{"formula": "Mn1 Ni1 Rh2", "sg": "P4/mmm", "xc": "r²SCAN", "formation energy [eV/atom]": -0.18}
{"formula": "iridium pernitride", "sg": "P2_1/c", "xc": "r²SCAN", "formation energy [eV/atom]": 0.31}